Calculated properties

Task: estimate the r2SCAN on r2SCAN+rVV10 geometries result for a surface Cu atom (bonded to 9 Cu, and to N of the adsorbate; 0.2 Å above the adsorbate-free surface's top heavy atom) beside intact adsorbed pyridine on bare Cu(111) surface (adsorbed at an areal density of 1.14/nm²).
Answer: ground-state Bader charge of Cu 0.17 e and final-state Bader charge of Cu, including the core-hole charge 0.67 e

Q: What does r²SCAN give for Cu_i in amorphous TeO2 (defect charge 0, ensemble average over cells) (remark: a learned potential made the glass; charge or spin leaves the guest in some cells)?
A: The atoms-in-molecules charge of Cu at the migration TS is 0.73 e, the M_tot at the migration TS is 1 Bohr magnetons, the minimum Cu–neighbour separation at the saddle point of the migration path is 1.88 Å and the strain energy of the amorphous host at the migration saddle point is 2.25 eV.

Q: What does r²SCAN give for Cu_i in amorphous GeSe (defect charge 0, ensemble average over cells) (remark: a learned potential made the glass; charge or spin leaves the guest in some cells)?
A: The atoms-in-molecules charge of Cu at the migration TS is 0.39 e, the M_tot at the migration TS is 1 Bohr magnetons, the minimum Cu–neighbour separation at the saddle point of the migration path is 2.37 Å and the strain energy of the amorphous host at the migration saddle point is 0.74 eV.

Task: estimate the r²SCAN result for the H_i-V_O complex in cuprite (Cu2O) (charge state -1).
Answer: Cu Bader charge averaged over 2 atoms located 1.2 Å from the center of the defect 0.29 e, Cu Bader charge averaged over 2 atoms located 2.4 Å from the center of the defect 0.19 e, Cu Bader charge averaged over 2 atoms located 2.7 Å from the center of the defect 0.57 e, O Bader charge averaged over 2 atoms located 3.0 Å from the center of the defect -1.10 e, O Bader charge averaged over 2 atoms located 3.2 Å from the center of the defect -1.10 e and Cu Bader charge averaged over 4 atoms located 3.3 Å from the center of the defect 0.56 e

Q: What does r²SCAN give for an extra Cu atom in porous organosilicate glass (SiCOH) with two methyl groups to three Si (charge -1, mean over cells' lowest sites) (remark: the glass is a bond-switching model)?
A: The Bader charge of Cu is 0.16 e and the total magnetic moment is 0 Bohr magnetons.

Task: estimate the r²SCAN result for Cu_i in amorphous Ta2N (initial guess: largest voids, structure relaxed, mean across sites) (remark: a learned potential made the glass).
Answer: QB(Cu), relaxed site -0.72 e, Bader volume of Cu at its equilibrium site 14.7 Å3, magnetic moment of Cu at rest 0.0 Bohr magnetons and distance from Cu to its nearest neighbor at rest 2.27 Å

Task: estimate the r²SCAN result for vacancy-mediated Cu diffusion in W [Im-3m] (on the W sublattice, in a pair with one W vacancy).
Answer: net atomic charge of Cu from Bader analysis, lowest-energy state -0.23 e, Cu magnetic moment in the lowest-energy configuration 0.0 Bohr magnetons, relaxation volume in the lowest-energy state -8.1 Å3 and closest Cu-W contact in the lowest-energy structure 2.70 Å

Task: estimate the r2SCAN+rVV10 result for one Cu atom on free-standing monolayer 1H-WS2 with two neighbouring S vacancies in the upper face (where it lands from below).
Answer: Bader charge of Cu 0.56 e, Hirshfeld-partitioned spin magnetization on Cu 0.05 Bohr magnetons, total magnetic moment 1 Bohr magnetons, shortest Cu-S distance 2.22 Å and shortest Cu-W distance 2.69 Å